Q: What does LDA give for ZrW2 (space group Fd-3m)?
A: The electronic density of states near the Fermi level (within about 0.2 eV) is 0.465 states/eV per atom.

Task: estimate the PBE result for HfWSiPd (space group Pmmm) (at 2.5 GPa).
Answer: electronic density of states near the Fermi level (within about 0.2 eV) 0.551 states/eV per atom